a-In–Ga–Zn–O with cation ratio In:Ga:Zn = 1:2:1, O atom (bonded to 3 Ga and 1 Zn; 2.91 Å from the defect) at interstitial H (charge -1; as H on metal; nearest metals Ga at 1.5 Å, Ga at 2.6 Å, Ga at 2.8 Å, Ga at 3.4 Å and Zn at 3.4 Å) / r2SCAN meta-GGA (remark: not checked against measurements; a learned potential made the glass; usually not the lowest form at this charge; includes a lasting rearrangement of the glass; without the cell's charged background, about 0.2 eV higher per unit of positive charge; with the core hole its sign may differ) / initial-state O 1s binding energy relative to the average for oxygen in the defect-free film 0.34 eV / initial-state chemical shift of the O 1s XPS binding energy from the same atom's defect-free value 0.01 eV
bare ZrN(100) following chlorine adsorption, 19.1 × 10¹⁴ cm⁻² Cl added, surface area of 0.84 nm² per cell / r2SCAN+rVV10 (remark: a rebuilt layer, which a real surface needn't reach; its electronic state is in doubt; the slab may be too thin) / mean net Bader charge on added Cl coordinated to 4 Zr and lying more than 0.6 Å below at least one of them -0.77 e / average Cl-Zr bond length for added Cl bonded to 4 Zr (at least one of them more than 0.6 Å above the Cl) 2.851 Å
Ga-Zn-O in the amorphous phase (Ga:Zn at. ratio 1:2), O atom (bonded to 1 Ga and 3 Zn; 3.60 Å from the defect) at interstitial H (charge -1; as H on metal; nearest metals Zn at 1.6 Å, Zn at 1.6 Å, Ga at 3.0 Å, Zn at 3.5 Å and Zn at 3.6 Å) / LAK on r2SCAN geometries (remark: such values missed their lab check; a learned potential made the glass; usually not the lowest form at this charge; includes a lasting rearrangement of the glass) / ¹⁷O quadrupolar coupling constant C_Q -2.63 MHz
lattice diffusion of Ru in fcc Ir / r2SCAN meta-GGA (remark: this method missed its lab check; not relaxed in its magnetic state) / Q = E_f + Em (E_f = 0 if no defect must form) 4.42 eV
hafnium silicate (I41/amd), complex formed by antisite silicon on the hafnium sublattice and interstitial hydrogen, charge state 0, total spin 1/2, approximate point group C1 / r2SCAN on HSE06 geometries (remark: this charge is never the stable one) / N↑ − N↓ summed over all H atoms 0.10 electrons / N↑ − N↓ summed over all Hf atoms 0.01 electrons / N↑ − N↓ summed over all O atoms 0.32 electrons / N↑ − N↓ summed over all Si atoms 0.58 electrons
tungsten (Im-3m), randomly distributed substitutional Mg on W sites, 12.0 defects per 100 lattice sites / r2SCAN on PBEsol geometries / density of states at the Fermi level 0.48 states/(eV atom)
amorphous HfF4, ligand transfer F* + HI → I* + HF, which hands I to a top Hf atom (originally bonded to 6 F), 1.39 nm² cell / transition-state theory on RPBE//r2SCAN+rVV10 (remark: r2SCAN+rVV10 missed its lab check on barriers; one site of one small amorphous model) / log10 of the rate in s⁻¹ at which a free site reacts over the barrier with the gas at 1 Torr, 150 °C -9.2 / log10 of the rate in s⁻¹ at which a free site reacts over the barrier with the gas at 1 Torr, 250 °C -7.0 / log10 of the rate in s⁻¹ at which a free site reacts over the barrier with the gas at 1 Torr, 350 °C -5.6
[Co(C4H5O6)(H2O)4]²⁺ in aqueous solution, octahedral, singlet, ligand bound by 1 alcohol OH and 1 carboxyl O, protonated at alcohol O, carboxyl O and coordinated alcohol O; ligand, in any protonation state: L-tartrate / B3LYP-D4/C-PCM with no outer waters / d(Co–O_carboxyl) 1.858 Å / d(Co–OH, ligand alcohol) 1.912 Å / r_min(Co–O_water) 1.912 Å / longest Co–O(aqua) distance 1.945 Å
layered hexagonal (held flat) ZnO with Se on 4.17% of the anion sites, stress-free, Zn48O46Se2 cell / GGA-PBEsol (remark: not checked against measurements) / a-axis length 3.426 Å / c lattice parameter 4.607 Å
SiO2(101) (α-cristobalite, single SiOH: 4.9 nm⁻²), W atom (in F4HO2W; bonded to 4 F and O, and to O of the surface) of the adsorbed product of the step O-WF5* + H2O2 → O-WF4(OOH)* + HF (earlier: WF6 binds at O-H and loses F as HF), areal coverage of 0.61 per square nanometer / HSE06 ΔSCF on r2SCAN+rVV10 geometries (remark: its lab check passed, but had no case like this; its calibration, in a metal, may not carry over; the product may have lower forms; less sure, as electrons probably drifted into a level that the hole pulls down; functionals disagree widely; less sure for a transition metal in a compound) / BE(W 4f7/2) relative to E_vac of the surface prior to adsorption (single-line experimental calibration) 43.46 eV
reaction Al(acac)I* → AlI* + acac* on Al-terminated Ni2Al3(10-11), acac: acetylacetonate / harmonic transition-state theory on RPBE//rev-vdW-DF2 / log10 of the forward rate coefficient in s⁻¹ at 200 °C 4.5 / log10 of the forward rate coefficient in s⁻¹ at 300 °C 6.1 / log10 of the forward rate coefficient in s⁻¹ at 400 °C 7.3 / log₁₀(k_−1/s⁻¹), reverse step, per site with θ = 1 for each reacting adsorbate, T = 300 °C 3.2
near-interfacial V_O defect with one N atom added, a-HfO2 on a-In2O3, 2.0 angstroms inside the HfO2 (amorphous) from interface 1 / HSE06 hybrid DFT (remark: one site in one model; a metastable level; includes a wider rearrangement of the stack; this method missed its lab check) / trap energy ET − EV for the +2/+1 transition, with respect to the a-In2O3 valence band 2.00 eV
diamond cubic silicon (Fd-3m), complex formed by substitutional tellurium and substitutional tellurium, ground-state structure at each charge state q / HSE06 hybrid DFT / relaxation volume in charge state 0 22.0 Å3 / slope of the defect formation energy versus biaxial strain in the (001) plane (tensile positive) for charge state 0 -169 meV/% / dE_f/dε for uniaxial stress ∥ [110] (ε > 0 in tension, q = 0, min. over orientations) -81 meV/% / rate of change of the formation energy with uniaxial-stress tensile strain along [110], q = 0, highest value over orientations -78 meV/%
zinc-blende GaAs (F-43m), vacancy of As next to interstitial H, net spin 1 μB at charge -1 and 0 μB at charge -2 / DD-r2SCAN (remark: one charge is never the lowest (negative U); the same atoms are lower as another defect) / transition level ε(-/2-) measured from the VBM 1.01 eV / transition level ε(-/2-) measured down from the CBM 0.34 eV
amorphous In-Ga-Zn oxide (In:Ga:Zn = 2:2:1), O atom (neighbours Ga at 1.89 Å (which has 4 O), Zn at 2.00 Å (4 O), Ga at 2.03 Å (5 O), In at 2.24 Å (6 O)), defect-free, quenched sample 7, 1 eV broadening, energy scale calibrated to ZnO's measured peak / r2SCAN with half a core hole (remark: not checked against measurements; a learned potential made the glass) / maximum cross-section σ_max of the 1st of 3 O K-edge absorption peaks 1.34 Mb / O K-edge absorption cross section at the 2nd of 3 peaks 1.13 Mb / σ_peak (O K-edge XAS, peak 3 of 3) 0.59 Mb
amorphous In-Ga-Zn oxide (In:Ga:Zn = 2:1:3), O atom (neighbours Ga at 1.93 Å (which has 5 O), Zn at 1.96 Å (4 O), Zn at 2.07 Å (5 O), In at 2.30 Å (6 O)), defect-free, quenched sample 5, 1 eV broadening, energy scale calibrated to ZnO's measured peak / r2SCAN with half a core hole (remark: such values missed their lab check; a learned potential made the glass) / oxygen K-edge XAS onset (0.25 Mb cross-section threshold) 531.96 eV / center of gravity of the O K-edge absorption from 528 to 548 eV 538.94 eV / position of the 1st of 4 absorption peaks at the O K edge 534.5 eV / energy of the 2nd of 4 peaks in the O K-edge XANES 537.2 eV / hν at O K-edge XAS peak 3 of 4 539.4 eV / O K-edge XANES peak energy (peak 4 of 4) 542.9 eV
zirconium carbide (Fm-3m), palladium diffusion by exchange with a vacancy, C sublattice, paired with V_C, rich limits at the elemental references or the onset of spontaneous vacancy formation, other compounds not considered / r2SCAN meta-GGA (remark: this method missed its lab check; diffusion in real samples may be far faster) / Zr-rich activation energy for diffusion via equilibrium vacancies 3.09 eV / C-rich activation energy for diffusion via equilibrium vacancies 4.23 eV
adsorbed CH3CH on Al/Ru-terminated RuAl(110) / RPBE//rev-vdW-DF2 (remark: the same calculation in rev-vdW-DF2 missed its lab check; some starts fell apart, so it may be short-lived) / formation energy ΔEf with respect to gaseous CH4 and H2 1.97 eV
alpha-alumina (R-3c), lithium atom occupying an aluminum lattice site, spin-polarized, total moment 1 μB at charge state +1 and 0 μB at charge state 0 / HSE06 hybrid DFT / transition level ε(+/0) measured from the VBM 0.81 eV / transition level ε(+/0) measured down from the CBM 7.30 eV
clean TiN(100), Si atom (bonded to Ti of the surface) of intact adsorbed SiI4, areal coverage of 0.86 per square nanometer / r2SCAN+rVV10 (remark: partly dissociated, with a bond stretched by over 18%; at best metastable, as a reacted form is lower) / length of the Si-Ti bond to the substrate 2.68 Å / perpendicular height above the outermost heavy atom of the adsorbate-free substrate 2.6 Å
short-circuited metal-insulator-metal stack (metal: Pt(111), insulator: wurtzite Al0.67Sc0.33N(0001)), 8 cation planes thick, ordered alloy with zigzag chains of the rarer cation, fcc Pt strained to fit the film, single domain, with In in place of all the outermost cations at its top interface, polarized toward the top interface / RPBE on r2SCAN+rVV10 geometries (remark: the same calculation in HSE06 missed its lab check; a band edge is near the Fermi level in r2SCAN+rVV10, so carriers may spill into the film) / n-type SBH (polarization away from the interface) 1.78 eV / n-type Schottky barrier with polarisation pointing towards the interface 3.01 eV / Φp (P pointing away from the interface) 1.31 eV / hole SBH at the interface on the head side of the polarization vector 0.08 eV
clean Co(0001), intact adsorbed H2O, areal coverage of 1.19 per square nanometer / r2SCAN on r2SCAN+rVV10 geometries / work function of the adsorbate-covered surface 4.40 eV
gaseous TaO(OH)(OtBu)2, name: bis(tert-butoxo)(hydroxo)oxotantalum / ωB97M-V without VV10//ωB97X-D3(BJ) (remark: not checked against measurements) / isotropic static electronic polarizability 22.7 Å3
In2O3 in the amorphous phase, O atom (bonded to 4 In; 3.77 Å from the defect) at interstitial H (charge +1; as a hydroxyl; nearest metals In at 2.4 Å, In at 2.6 Å, In at 2.7 Å, In at 2.9 Å and In at 3.0 Å) / r2SCAN meta-GGA (remark: such values missed their lab check; a learned potential made the glass) / ¹⁷O quadrupolar coupling constant C_Q 1.65 MHz / asymmetry parameter of the nuclear quadrupole interaction 0.64